{"compound": "Sb2Se5", "space_group": "C2/m", "method": "r2SCAN+D3(BJ)", "formation energy [eV/atom]": -0.10}
{"compound": "Br6Ca2Pb", "space_group": "P-31m", "method": "SevenNet-l3i5+D3(BJ) (machine-learned potential)", "formation energy [eV/atom]": -1.88}
{"compound": "Ba2HgO2Br2", "space_group": "C2/m", "method": "r2SCAN+D4", "remark": "doubtful: it includes the strain energy of another functional's geometry", "formation energy [eV/atom]": -2.29}
{"compound": "Ge4Ni2TiV", "space_group": "I4/mmm", "method": "LDA", "remark": "doubtful: it includes the strain energy of another functional's geometry", "formation energy [eV/atom]": -0.26}
{"compound": "F6NiSr", "space_group": "R-3m", "method": "r2SCAN+rVV10", "formation energy [eV/atom]": -2.79}
{"compound": "BiNaSr", "space_group": "P-62m", "method": "PET-OMAD-S (machine-learned potential)", "formation energy [eV/atom]": -0.76}
{"compound": "Cr2Pd3Pt3", "space_group": "Fmmm", "method": "LDA", "formation energy [eV/atom]": -0.12}
{"compound": "Ag4SeSi2Te5", "space_group": "Cm", "method": "PBEsol", "formation energy [eV/atom]": -0.03}
{"compound": "lead diselenide", "space_group": "I4/mcm", "method": "MACE-MPA-0 (machine-learned potential)", "formation energy [eV/atom]": -0.34}
{"compound": "BiBr2CdCl4Rb", "space_group": "C2", "method": "LAK", "remark": "doubtful: it includes the strain energy of another functional's geometry", "formation energy [eV/atom]": -1.51}
{"compound": "Y2Ta3NbGe4", "space_group": "C222", "method": "PET-OMAD-S (machine-learned potential)", "formation energy [eV/atom]": -0.60}
{"compound": "AgCuIr3Ru5", "space_group": "P3m1", "method": "PET-OMat-S (machine-learned potential)", "formation energy [eV/atom]": 0.16}